{"compound": "Ta₉Cu", "space_group": "Cmmm, No. 65", "system": "P = 4.5 GPa", "method": "r²SCAN", "largest Ta–ligand distance in the first coordination shell [angstrom]": 3.328, "volumetric change [%]": -2.184}
{"compound": "HfZrTa₄Mo₂C₆", "space_group": "Pm, No. 6", "system": "+0.75% biaxial strain parallel to (010)", "method": "r²SCAN", "largest Ta–ligand distance in the first coordination shell [angstrom]": 2.218, "lattice strain Δd/d0 of the (010) planes [%]": -0.472}
{"compound": "Ti₃TaCo₄Al₄", "space_group": "Pmm2, No. 25", "system": "+1% biaxial strain parallel to (001)", "method": "r²SCAN", "largest Ta–ligand distance in the first coordination shell [angstrom]": 2.832, "lattice strain Δd/d0 of the (001) planes [%]": -1.143}
{"compound": "Ta₃Mo₅", "space_group": "Imm2, No. 44", "system": "+2% biaxial strain parallel to (100)", "method": "r²SCAN", "largest Ta–ligand distance in the first coordination shell [angstrom]": 3.309, "lattice strain Δd/d0 of the (100) planes [%]": -1.293}
{"compound": "Ta3ReS6Se2", "space_group": "Imm2", "system": "-3% biaxial strain in the (010) plane", "method": "r²SCAN+D3(BJ)", "largest Ta–ligand distance in the first coordination shell [angstrom]": 2.558, "lattice strain Δd/d0 of the (010) planes [%]": 1.594}
{"compound": "Ta₃SBr₇", "space_group": "Cm, No. 8", "system": "uniaxially strained by -3% along [010]", "method": "r²SCAN+D3(BJ)", "largest Ta–ligand distance in the first coordination shell [angstrom]": 2.844, "⟨ε⊥⟩ [%]": 0.702}
{"compound": "Ti2TaAl3", "space_group": "Cmmm", "system": "-1.2% uniaxial strain along [100]", "method": "r²SCAN", "largest Ta–ligand distance in the first coordination shell [angstrom]": 2.867, "⟨ε⊥⟩ [%]": 0.439}
{"compound": "SrTaH₇", "space_group": "P2₁/m, No. 11", "system": "P = 12 GPa", "method": "HSE", "remark": "doubtful: two programs disagree under PBEsol", "largest Ta–ligand distance in the first coordination shell [angstrom]": 1.976}